Ga2 N1 P1 in P4/mmm, no. 123 by r²SCAN (remark: doubtful: the cell and its end members may not have kept one structure) -> enthalpy of mixing ΔH_mix from the Fm-3m end members GaN and GaP 435.9 meV/atom
Ga4P3N in Pm-3m by r²SCAN+SOC (remark: doubtful: the cell and its end members may not have kept one structure) -> enthalpy of mixing ΔH_mix from the Fm-3m end members GaN and GaP 279.1 meV/atom